formula; functional; remark; result
amorphous Si0.74B0.26O1.87; r²SCAN with HSE06's shift; a learned potential made the glass; "calculated optical band gap (Tauc) 8.02 eV; index of refraction (n) for 633 nm light 1.467"
amorphous HfAlSiOxNy (Hf:Al:Si = 70:25:5, O:N = 50:50); r²SCAN with HSE06's shift; a learned potential made the glass; "calculated optical band gap (Tauc) 3.54 eV; index of refraction (n) for 633 nm light 2.313"
amorphous Ge0.5Si0.07Sb0.13S0.3; r²SCAN with HSE06's shift; "a learned potential made the glass; this method failed a lab check: Tauc gap, between like materials"; calculated optical band gap (Tauc) 0.696 eV
amorphous SiAlOxNy (Si:Al = 60:40, O:N = 89:11); r²SCAN with HSE06's shift; a learned potential made the glass; "calculated optical band gap (Tauc) 5.94 eV; index of refraction (n) for 633 nm light 1.590"
amorphous Zr0.5Bi0.37Ti0.13O1.815; r²SCAN with HSE06's shift; a learned potential made the glass; "calculated optical band gap (Tauc) 3.83 eV; index of refraction (n) for 633 nm light 2.309"
amorphous Zr0.53Pb0.47O1.53; r²SCAN with HSE06's shift; a learned potential made the glass; "calculated optical band gap (Tauc) 3.35 eV; index of refraction (n) for 633 nm light 2.252"
amorphous Si0.94Ca0.06O1.94; r²SCAN with HSE06's shift; a learned potential made the glass; "calculated optical band gap (Tauc) 7.26 eV; index of refraction (n) for 633 nm light 1.493"
amorphous Ag0.15Si0.21Te0.56Se0.08; r²SCAN with HSE06's shift; "a learned potential made the glass; this method failed a lab check: Tauc gap, between like materials"; calculated optical band gap (Tauc) 0.608 eV
amorphous SiAlCaOxNy (Si:Al:Ca = 46:30:24, O:N = 70:30); r²SCAN with HSE06's shift; a learned potential made the glass; "calculated optical band gap (Tauc) 5.20 eV; index of refraction (n) for 633 nm light 1.748"
amorphous Zr0.41Ti0.34Hf0.25O2; r²SCAN with HSE06's shift; a learned potential made the glass; "calculated optical band gap (Tauc) 4.30 eV; index of refraction (n) for 633 nm light 2.235"
amorphous Zn0.5Ge0.24W0.2In0.06O1.67; r²SCAN with HSE06's shift; a learned potential made the glass; "calculated optical band gap (Tauc) 4.01 eV; index of refraction (n) for 633 nm light 1.912"
amorphous P0.15Se0.62S0.23; r²SCAN with HSE06's shift; "a learned potential made the glass; this method failed a lab check: Tauc gap, between like materials"; calculated optical band gap (Tauc) 1.70 eV
amorphous Si0.38Ca0.37B0.25O1.505; r²SCAN with HSE06's shift; a learned potential made the glass; "calculated optical band gap (Tauc) 6.63 eV; index of refraction (n) for 633 nm light 1.599"
amorphous Ge24Sb20Te30Se26; r²SCAN with HSE06's shift; "a learned potential made the glass; this method failed a lab check: Tauc gap, between like materials"; calculated optical band gap (Tauc) 0.870 eV
amorphous Hf51Ti49 oxide; r²SCAN with HSE06's shift; a learned potential made the glass; "calculated optical band gap (Tauc) 4.17 eV; index of refraction (n) for 633 nm light 2.278"
amorphous Sn0.09As0.5Sb0.11Te0.3; r²SCAN with HSE06's shift; "a learned potential made the glass; this method failed a lab check: Tauc gap, between like materials"; calculated optical band gap (Tauc) 0.444 eV
amorphous Zr0.56Ti0.33Bi0.11O1.945; r²SCAN with HSE06's shift; a learned potential made the glass; "calculated optical band gap (Tauc) 4.16 eV; index of refraction (n) for 633 nm light 2.283"
amorphous Si52Al29P19 oxide; r²SCAN with HSE06's shift; a learned potential made the glass; "calculated optical band gap (Tauc) 7.16 eV; index of refraction (n) for 633 nm light 1.496"
amorphous Ti0.69Bi0.31O1.845; r²SCAN with HSE06's shift; a learned potential made the glass; "calculated optical band gap (Tauc) 3.71 eV; index of refraction (n) for 633 nm light 2.432"
amorphous Si0.69Al0.31O1.845; r²SCAN with HSE06's shift; a learned potential made the glass; "calculated optical band gap (Tauc) 6.67 eV; index of refraction (n) for 633 nm light 1.502"
amorphous Zr0.57Ti0.34La0.09O1.955; r²SCAN with HSE06's shift; a learned potential made the glass; "calculated optical band gap (Tauc) 4.40 eV; index of refraction (n) for 633 nm light 2.233"
amorphous AlBSiOxNy (Al:B:Si = 55:26:19, O:N = 95:5); r²SCAN with HSE06's shift; a learned potential made the glass; "calculated optical band gap (Tauc) 6.22 eV; index of refraction (n) for 633 nm light 1.609"
amorphous SiMgOxNy (Si:Mg = 63:37, O:N = 73:27); r²SCAN with HSE06's shift; a learned potential made the glass; "calculated optical band gap (Tauc) 5.41 eV; index of refraction (n) for 633 nm light 1.713"
amorphous Si0.67B0.17Al0.16O1.835; r²SCAN with HSE06's shift; a learned potential made the glass; "calculated optical band gap (Tauc) 7.31 eV; index of refraction (n) for 633 nm light 1.476"
amorphous Al0.48Si0.3B0.22O1.65; r²SCAN with HSE06's shift; a learned potential made the glass; "calculated optical band gap (Tauc) 6.40 eV; index of refraction (n) for 633 nm light 1.541"
amorphous In0.1Ge0.23Te0.67; r²SCAN with HSE06's shift; "a learned potential made the glass; this method failed a lab check: Tauc gap, between like materials"; calculated optical band gap (Tauc) 0.546 eV
amorphous La0.46Ta0.45Hf0.09O1.995; r²SCAN with HSE06's shift; a learned potential made the glass; "calculated optical band gap (Tauc) 5.08 eV; index of refraction (n) for 633 nm light 2.069"
amorphous Bi0.68Pb0.25Nb0.07O1.445; r²SCAN with HSE06's shift; a learned potential made the glass; "calculated optical band gap (Tauc) 2.91 eV; index of refraction (n) for 633 nm light 2.323"
amorphous Bi0.64Ga0.36O1.5; r²SCAN with HSE06's shift; a learned potential made the glass; "calculated optical band gap (Tauc) 3.31 eV; index of refraction (n) for 633 nm light 2.246"
amorphous Zn0.45Ge0.3W0.2Ga0.05O1.725; r²SCAN with HSE06's shift; a learned potential made the glass; "calculated optical band gap (Tauc) 4.14 eV; index of refraction (n) for 633 nm light 1.872"
amorphous Zn0.5Ge0.19W0.16Hf0.15O1.66; r²SCAN with HSE06's shift; a learned potential made the glass; "calculated optical band gap (Tauc) 4.13 eV; index of refraction (n) for 633 nm light 1.967"
amorphous Ti60Nb23Bi17 oxide; r²SCAN with HSE06's shift; a learned potential made the glass; "calculated optical band gap (Tauc) 3.79 eV; index of refraction (n) for 633 nm light 2.428"